vdW-DF2 predicts that Ag₂HgS₂Se₂Si [C2] has an average volume per atom of 27.0 Å3/atom. PBEsol predicts that AgCdBi [C2/m] has a bulk modulus of 60 GPa.